Crystal	Symmetry	System	Method	Result
Ru2Cd3O9	P-1	-	HSE06, on the structure from r2SCAN	electronic permittivity in HSE06 5.72
GaSiS3	P-31m	-	r2SCAN+rVV10	shear modulus 21 GPa; Young's modulus 54 GPa
SrNa2Cl4	Cmc2_1	-	r2SCAN meta-GGA	computed band gap 5.86 eV
Co4K10O9	P1	-	r2SCAN+U, with HSE06's ε∞	highest vibration at Γ, with the longitudinal shift 682 cm⁻¹
Sc3RuC4	Immm	(101) surface	r2SCAN meta-GGA	work function 2.82 eV
Sr6YGaB6O18	R-3	-	r2SCAN meta-GGA	electronic permittivity by r2SCAN 3.06
ZnGeAsP	I212121	-	r2SCAN+rVV10	density 4.84 g/cm³; energy above competing phases 7 meV/atom; cohesive energy 3.33 eV/atom
full-Heusler AlMnNi2	-	-	r2SCAN meta-GGA	ratio of the second-greatest to the greatest of the three principal plasma energies 1; share of sunlight that a flat surface absorbs 40 %; transmittance of daylight through a film 200 nm thick 0.00 %; plasmonic quality −ε1/ε2 at 555 nm 0.00; reflectance at 555 nm 46 %; contrast of the reflectance between polarisations at 555 nm 0 points
chalcopyrite ZnSnP2	I-42d	-	HSE06 hybrid DFT	lattice thermal conductivity in its best direction at 300 K by the Boltzmann equation in HSE06 39.02 W/(m K)
MgLa3O	Pm-3m	-	r2SCAN+rVV10	density 5.72 g/cm³; energy above competing phases -32 meV/atom; cohesive energy 4.80 eV/atom; states at Fermi level 0.70 per eV per atom
AlHg2AgTe4	I-4	temperature: 300, grain: 20	Boltzmann equation in r2SCAN	mean lattice thermal conductivity at 300 K by the Boltzmann equation in r2SCAN 0.72 W/(m K); lattice thermal conductivity in its worst direction at 300 K by the Boltzmann equation in r2SCAN 0.70 W/(m K); ratio of the best direction's lattice thermal conductivity to the worst's at 300 K by the Boltzmann equation in r2SCAN 1.05; mean width of the phonons, as a share of their frequency, at 300 K by the Boltzmann equation in r2SCAN 6.21 %; share of the lattice thermal conductivity that is tunnelling between modes at 300 K by the Boltzmann equation in r2SCAN 11.30 %; mean lattice thermal conductivity in r2SCAN at 300 K in grains of 20 nm 0.314 W/(m K)
CaAgInSe3	Cm	-	HSE06 with spin-orbit coupling where it matters, at 300 K	density-of-states mass of the holes in HSE06 2.76 mₑ
Ca3MgTe4	Cmmm	(201) surface	r2SCAN+rVV10	surface energy 0.43 J/m²
ScTbGe	I4/mmm	-	GGA-PBEsol	energy of formation -0.77 eV per atom
Ta4Nb4W	I4/mmm	-	r2SCAN meta-GGA	shear modulus 56 GPa; Young's modulus 152 GPa
BaMgO2	P3121	-	HSEsol	net moment 0.00 μB per atom